Q: What does Boltzmann equation in r2SCAN+U give for Cu2Ti3O8 in C2/m?
A: The share of the lattice thermal conductivity that is tunnelling between modes at 300 K by the Boltzmann equation in r2SCAN+U is 18.47 % and the mean width of the phonons, as a share of their frequency, in r2SCAN+U at 300 K is 5.3 %.